ωB97M-V//ωB97X-D3(BJ) run on gas-phase reaction e + SnClBr2 → SnClBr + Br⁺ + 2e (remark: not checked against measurements) finished: thermochemical onset at 0 K = 13.03 eV
CCSD(T)//ωB97X-D3(BJ) run on Pb⁻ production from gas-phase PbH by electron attachment with H atom loss (remark: not checked against measurements) finished: thermochemical onset at 0 K = 1.40 eV
PBE0-D3(BJ)//ωB97X-D3(BJ) run on gas-phase dissociative ionization e⁻ + ZnH(OSiMe3) → ZnH⁺ + OSiMe3 + 2 e⁻ (remark: not checked against measurements) finished: thermochemical onset at 0 K = 12.31 eV
ωB97M-V//ωB97X-D3(BJ) run on gas-phase dissociative electron attachment e⁻ + HfCpMe3 → HfCpMe2⁻ + CH3 (remark: not checked against measurements) finished: thermochemical onset at 0 K = 3.17 eV